| crystal | space group | system | functional | remark | a_iso(²⁷Al) [MHz] | axial hyperfine coupling constant b of ²⁷Al with A∥ = a + 2b [MHz] |
|---|---|---|---|---|---|---|
| α-Al2O3 | R-3c | N on O's site next to a vacancy of Al, charge -1, spin 1/2, about C1 symmetry, nucleus: Al with 5 O at 1.76 to 2.10 Å and 1 N at 2.01 Å, 2.01 Å from the atom with the most spin | PBEsol on HSE06 geometries | the isotropic part lacks core polarization | -19.5 | 0.78 |
| wurtzite AlN | - | point defect As_{N}, charge +1, spin 1/2, about C3v symmetry, nucleus: Al with 3 N at 1.85 to 1.88 Å and 1 As at 2.27 Å, 2.27 Å from the atom with the most spin, mean of 3 alike | HSE06 | the isotropic part lacks core polarization | -11.0 | 1.78 |